Calculated properties

Compound	Symmetry	System	Method	Remark	Substitution energy [eV]
monoclinic ordered Sc$_{0.5}$Al$_{0.5}$N	#12	Al-site Pb (PbAl) (site 2 of 2), 1 in 6	PET-OMAD-S (machine-learned potential)	-	6.1
monoclinic ordered TiS$_{0.25}$Se$_{1.75}$	#6	Se-site P (PSe) (site 7 of 7), 1 in 28	DFT-r2SCAN	doubtful: it includes the strain energy of another functional's geometry	1.0
tetragonal Sr$_{2}$HfSnO$_{6}$	#87	Sn-site Pb (PbSn), 1 in 4	DFT-r2SCAN	doubtful: it includes the strain energy of another functional's geometry	3.2
hexagonal NbWS$_{2}$Te$_{2}$	#187	W-site Re (ReW), 1 in 4	PET-OMat-S (machine-learned potential)	doubtful: it includes the strain energy of another functional's geometry	1.4
hexagonal ordered Ge$_{1.5}$Si$_{1.5}$N$_{4}$	#174	Si-site Sb (SbSi), 1 in 6	DFT (LDA)	doubtful	6.4
In4SbP3	P-43m	Ge substituting for Sb, 1 in 4	DFT-r2SCAN	doubtful	0.9
trigonal ordered Ta$_{0.5}$Nb$_{0.5}$C	#156	Ta-site vanadium, 1 in 9	DFT-PBEsol	-	0.4
In3AsSb2	P3m1	Mg substituting for In (next to 1 As and 3 Sb), 1 in 12	DFT-PBE	doubtful: it includes the strain energy of another functional's geometry	0.0
wurtzite gallium nitride	#186	N-site Si (SiN), 1 in 18	DFT-PBEsol	doubtful: it includes the strain energy of another functional's geometry	5.8
cubic ordered In$_{0.25}$Ga$_{0.75}$Sb	#215	Ga-site Cd (CdGa), 1 in 12	DFT (LDA)	doubtful: it includes the strain energy of another functional's geometry	0.4
cubic Mo$_{6}$PtAl	#200	Al-site Ge (GeAl), 1 in 4	PET-OMat-S (machine-learned potential)	-	0.2
trigonal Ga$_{3}$As$_{2}$Sb	#156	Sb-site Se (SeSb), 1 in 4	RPBE	doubtful: it includes the strain energy of another functional's geometry	-0.4
triclinic Pb$_{7}$S$_{5}$Te$_{2}$	#2	Pb-site Cu (CuPb) (next to 5 S and 1 Te), 1 in 14	DFT-r2SCAN	-	1.7
CuSnO2	P4mm	Au substituting for Cu, 1 in 8	MACE-MPA-0 (machine-learned potential)	doubtful: it includes the strain energy of another functional's geometry	1.5
orthorhombic Ti$_{2}$CoAuGe$_{2}$	#31	Au-site Zn (ZnAu), 1 in 4	DFT-PBE	doubtful: it includes the strain energy of another functional's geometry	0.0
hexagonal WCr$_{2}$P$_{3}$	#187	Cr-site Fe (FeCr), 1 in 8	PET-OMat-S (machine-learned potential)	-	0.5
triclinic Cd$_{3}$Hg$_{3}$Se$_{2}$Te$_{4}$	#1	Hg-site Au (AuHg) (site 1 of 3), 1 in 6	DFT-r2SCAN	-	0.7
trigonal ZrSn$_{3}$Se$_{8}$	#164	Se-site P (PSe) (next to 3 Sn), 1 in 24	PBE+D3(BJ)	-	1.4
orthorhombic La$_{2}$SnS$_{5}$	#55	Sn-site Ga (GaSn), 1 in 4	DFT-PBE	-	0.4
tetragonal ordered Hf$_{0.25}$Ti$_{0.25}$Zr$_{0.5}$O$_{2}$	#121	Hf-site vanadium, 1 in 5	DFT-PBEsol	-	5.0
orthorhombic niobium pentoxide	#55	O-site N (NO) (site 3 of 3), 1 in 20	SevenNet-l3i5 (machine-learned potential)	-	4.3
Cu3CdAl8	Cmmm	Ag substituting for Cu (site 2 of 2), 1 in 6	MACE-MPA-0 (machine-learned potential)	-	0.5
tetragonal LaRu$_{2}$Al$_{2}$B	#123	Ru-site Co (CoRu), 1 in 8	DFT-PBEsol	doubtful: it includes the strain energy of another functional's geometry	0.5
orthorhombic NbCrP	#62	Cr-site Ni (NiCr), 1 in 8	MACE-MPA-0 (machine-learned potential)	-	-0.3